First-principles data

## surface-fluorinated β-Ga2O3(010), 11.6 F nm⁻², ligand transfer F* + Si(CH3)4 → CH3* + SiF(CH3)3, which hands CH3 to a top Ga atom (originally bonded to 3 F and 2 O), simulation cell with a 1.37 nm² cross-section parallel to the surface
r2SCAN+rVV10 results
remark: the surface is metastable, as it has a lower form
C-Ga separation at the saddle point (bond formed in the reaction): 1.97 Å
Si-F separation at the saddle point (bond formed in the reaction): 2.18 Å
Si-C separation at the saddle point (bond broken in the reaction): 2.52 Å
F-Ga separation at the saddle point (bond broken in the reaction): 1.83 Å
minimum possible magnitude of the TS imaginary frequency: 119 cm⁻¹